DFT results

At the r2SCAN+rVV10 with HSE06 band edges level, 1L-α-In$_{2}$Se$_{3}$ (tetrahedral In down)/Pt$_{3}$Sn(111) (remark: this method failed a lab check: a barrier's change between two contacts, against spectra) shows an electron barrier height of 0.760 eV and a hole barrier height of 0.778 eV.

At the r2SCAN+rVV10 with HSE06 band edges level, the cubic Mo$_{3}$Ga(100)/tetragonal Ba$_{2}$OTe(001) interface (remark: this method failed a lab check: a barrier's change between two metals on one substrate) shows an electron barrier height of 0.282 eV and a hole barrier height of 2.13 eV.

According to r2SCAN+rVV10 with HSE06 band edges, 1L-MoSe$_{2}$/Ru(0001) (remark: this method failed a lab check: a barrier's change between two contacts, against spectra) has an electron barrier height of 0.816 eV and a hole barrier height of 0.989 eV.

At the r2SCAN+rVV10 with HSE06 band edges level, the bixbyite-structured Y$_{2}$O$_{3}$(110)/Ni(111) interface shows an electron barrier height of 2.43 eV.

According to r2SCAN+rVV10 with HSE06 band edges, the hexagonal TaSi$_{2}$(0001)/trigonal SiO$_{2}$(10-10) interface (remark: this method failed a lab check: a barrier's change between two metals on one substrate) has an electron barrier height of 3.50 eV and a hole barrier height of 4.37 eV.

According to r2SCAN+rVV10 with HSE06 band edges, Co(0001) on SrO(001) (rock salt structure) has an electron barrier height of 2.29 eV.

According to r2SCAN+rVV10 with HSE06 band edges, the fcc Ag(111)/orthorhombic antiperovskite Ba$_{3}$GeO(010) interface (remark: this method failed a lab check: a barrier's change between two metals on one substrate) has an electron barrier height of 0.635 eV and a hole barrier height of -0.0549 eV.

According to r2SCAN+rVV10 with HSE06 band edges, the cubic FeNi$_{3}$(100)/tetragonal BaHI(001) interface (remark: this method failed a lab check: a barrier's change between two metals on one substrate) has an electron barrier height of 1.21 eV and a hole barrier height of 2.29 eV.

At the r2SCAN+rVV10 with HSE06 band edges level, the wurtzite-structured BeO(10−10)/Ba(110) interface shows an electron barrier height of 3.55 eV.

According to r2SCAN+rVV10 with HSE06 band edges, the TiSi$_{2}$(010) [Cmcm]/rhombohedral CdCN$_{2}$(01-12) interface (remark: this method failed a lab check: a barrier's change between two metals on one substrate) has an electron barrier height of 0.751 eV and a hole barrier height of 2.85 eV.

According to r2SCAN+rVV10 with HSE06 band edges, the rhombohedral Ti$_{8}$C$_{5}$(01-12)/tetragonal InGaAs$_{2}$(100) [zincblende (110)] interface (remark: this method failed a lab check: a barrier's change between two metals on one substrate) has an electron barrier height of -0.221 eV and a hole barrier height of 0.780 eV.

At the r2SCAN with HSE06 band edges level, ZnTe(001) with a PdIn overlayer (remark: this method failed a lab check: a barrier's change between two contacts on one III–V crystal; this method failed a lab check: a barrier's change between two nitrides or other such compounds on Si or Ge) shows an electron barrier height of 1.27 eV and a hole barrier height of 0.685 eV.